Simulation summary

compound & system & functional & remark & oxygen-17 quadrupolar coupling C_Q [MHz] & EFG tensor asymmetry \\
\hline
amorphous InGaZnO4 (cooled at 3 K/ps) & O atom (bonded to 2 Ga and 2 Zn; 3.98 Å from the defect) at interstitial H (charge -1; as a hydroxyl; nearest metals Ga at 2.3 Å, Ga at 2.5 Å, In at 2.7 Å, In at 2.9 Å and Ga at 2.9 Å) & DFT-r2SCAN & such values missed their lab check; a learned potential made the glass; it may ionize in a larger cell; metals trap two of the electrons, and in HSE06 such forms are almost never as stable as charge +1; includes a lasting rearrangement of the glass & 3.41 & 0.24 \\